When a V atom (in C6H14O3V; bonded to 3 O, and to O of the surface) of the adsorbed product of the step O-H* + VO(OiPr)3 → O-VO(OiPr)2* + iPrOH on α-cristobalite SiO2(101) with 4.9 single silanols per nm² (coverage 0.61 per nm²) is calculated with r2SCAN ΔSCF on r2SCAN+rVV10 geometries (remark: not checked against measurements; the product may have lower forms; less sure for a transition metal in a compound), the core-level V 2p3/2 binding-energy shift (relative to V bonded to 4 O in gaseous VO(OiPr)3) is 0.68 eV, the initial-state part of the V 2p3/2 shift (relative to V bonded to 4 O in gaseous VO(OiPr)3) is 1.28 eV and the final-state (screening) part of the V 2p3/2 shift (relative to V bonded to 4 O in gaseous VO(OiPr)3) is -0.60 eV.